* TiTaC2 (space group No. 166), neutral C vacancy defect: r²SCAN with the RPA's correction RPA-corrected vacancy formation energy of the most electronegative element 0.91 eV
* Na6CrO4(O2)2 (space group No. 157), neutral O vacancy defect: r²SCAN with the RPA's correction RPA-corrected vacancy formation energy of the most electronegative element 0.88 eV